Compound  Space group  Case  Method  Result
TaScBa2O6  P4/mmm  -  SevenNet-0 (machine-learned potential)  lowest ω_opt(Γ) (< 0 if imaginary) -97.69 cm^-1
ordered MoS1.5Te0.5  P3m1  +1.5% uniaxial strain parallel to [0001]  PBE+D3(BJ)  lowest ω_opt(Γ) (< 0 if imaginary) 31.05 cm^-1
Ga2InLi2As  P3m1  -  PET-OMAD-S (machine-learned potential)  lowest ω_opt(Γ) (< 0 if imaginary) 48.72 cm^-1
AlRhCo  Pmmm  -  SevenNet-0 (machine-learned potential)  lowest ω_opt(Γ) (< 0 if imaginary) -79.30 cm^-1
Ni4GeSi3  Pmc21  -  SevenNet-0 (machine-learned potential)  lowest ω_opt(Γ) (< 0 if imaginary) 67.74 cm^-1
MoSeTe  -  atomically thin sheet, in-plane εxx = εyy = +1%  GGA-PBE  lowest ω_opt(Γ) (< 0 if imaginary) 132.7 cm^-1
ordered In0.5Ga0.5P  Pmn21  (001) in-plane biaxial strain of -0.75%  GGA-PBE  lowest ω_opt(Γ) (< 0 if imaginary) 62.13 cm^-1
BiAlPAs  P3m1  -  GGA-PBEsol  lowest ω_opt(Γ) (< 0 if imaginary) 32.87 cm^-1
TiZr2HfO8  C2/m  -  GGA-PBEsol  lowest ω_opt(Γ) (< 0 if imaginary) 77.85 cm^-1; direction-averaged optical dielectric constant 5.671; orientationally averaged refractive index in the long-wavelength limit 2.381
hcp iridium  P63/mmc  -  SevenNet-0 (machine-learned potential)  lowest ω_opt(Γ) (< 0 if imaginary) 68.68 cm^-1
ordered Ga0.5Al0.5N  R-3m  using the ScAlN2 cell parameters  GGA-PBEsol  lowest ω_opt(Γ) (< 0 if imaginary) 104.2 cm^-1
ZrZn3  Pm-3m  -  DFT-LDA  lowest ω_opt(Γ) (< 0 if imaginary) 105.7 cm^-1